First-principles data

Calculations on the gas-phase dissociative ionization e⁻ + AlCl2(dmp) → AlCl(dmp) + Cl⁺ + 2 e⁻ (dmp: 3-dimethylaminopropyl) with ωB97M-V//ωB97X-D3(BJ) (remark: not checked against measurements) yield an Eth (thermochemical, 0 K) of 18.54 eV.
Calculations on the gas-phase dissociative electron attachment e⁻ + GaH2(NMe2) → GaH2⁻ + NMe2 with B2GP-PLYP-D3(BJ)//ωB97X-D3(BJ) (remark: not checked against measurements) yield an Eth (thermochemical, 0 K) of 2.45 eV.
With B2GP-PLYP-D3(BJ)//ωB97X-D3(BJ), we obtain for the gas-phase dissociative electron attachment e⁻ + GeMe3(NMe2) → GeMe3⁻ + NMe2 (remark: not checked against measurements) an Eth (thermochemical, 0 K) of 2.12 eV.
Calculations on the gas-phase ion-pair formation e⁻ + GaMe(NMe2)2 → GaMe(NMe2)⁺ + NMe2⁻ + e⁻ with B2GP-PLYP-D3(BJ)//ωB97X-D3(BJ) (remark: not checked against measurements) yield an Eth (thermochemical, 0 K) of 8.82 eV.